{"formula": "low-density a-InGaZnO₄ model with ρ = 5.53 g·cm⁻³", "case": "O atom (neighbours Ga at 1.82 Å (which has 3 O), Zn at 1.91 Å (4 O), Zn at 1.91 Å (4 O); 3.28 Å from the defect) at an O vacancy (charge +1; the missing O was bonded to 1 Ga and 2 Zn; nearest metals Ga at 1.8 Å, Zn at 1.9 Å, Zn at 2.2 Å, Zn at 3.2 Å and Zn at 3.5 Å)", "xc": "LAK on r2SCAN geometries", "remark": "a learned potential made the glass; this form is never the stable one in HSE06", "s-orbital spin population in the atom's PAW sphere [electrons]": 0.008, "p-electron spin moment of the atom within its PAW sphere [electrons]": 0.064}
{"formula": "amorphous InGaZnO_x (In/Ga/Zn molar ratio 1/2/1)", "case": "Ga atom (neighbours O at 1.88, 1.91, 1.93, 1.99 and 1.99 Å; nearest metal In at 2.71 Å; 4.28 Å from the defect) at an O vacancy (charge +1; the missing O was bonded to 3 Ga; nearest metals Ga at 1.7 Å, Ga at 1.9 Å, Ga at 2.6 Å, Ga at 3.4 Å and Zn at 3.4 Å)", "xc": "HSE06 on r2SCAN geometries", "remark": "a learned potential made the glass; this form is never the stable one in HSE06", "s-orbital spin population in the atom's PAW sphere [electrons]": 0.001, "p-electron spin moment of the atom within its PAW sphere [electrons]": 0.002, "on-site d spin population (PAW sphere) [electrons]": 0.001}
{"formula": "amorphous In-Ga-O with In:Ga = 2:1", "case": "O atom (neighbours Ga at 1.86 Å (which has 4 O), In at 2.22 Å (5 O), In at 2.24 Å (6 O); 2.43 Å from the defect) at an O vacancy (charge +1; the missing O was bonded to 2 In and 2 Ga; nearest metals In at 1.8 Å, Ga at 2.0 Å, In at 2.3 Å, Ga at 2.8 Å and Ga at 3.4 Å)", "xc": "LAK on r2SCAN geometries", "remark": "a learned potential made the glass; it may ionize in a larger cell; this form is never the stable one in HSE06", "s-orbital spin population in the atom's PAW sphere [electrons]": 0.009, "p-electron spin moment of the atom within its PAW sphere [electrons]": 0.057}
{"formula": "amorphous In-Ga-Zn oxide (In:Ga:Zn = 1:1:2)", "case": "Zn atom (neighbours O at 1.90, 1.99, 2.02 and 2.31 Å; nearest metal Zn at 2.87 Å; 2.35 Å from the defect) at interstitial H (charge 0; as H on metal; nearest metals Zn at 1.7 Å, In at 2.2 Å, Zn at 2.4 Å, Zn at 2.6 Å and Zn at 3.2 Å)", "xc": "LAK on r2SCAN geometries", "remark": "a learned potential made the glass; the structure isn't a minimum in HSE06; this form is never the stable one in HSE06", "s-orbital spin population in the atom's PAW sphere [electrons]": -0.002, "p-electron spin moment of the atom within its PAW sphere [electrons]": -0.002, "on-site d spin population (PAW sphere) [electrons]": 0.005}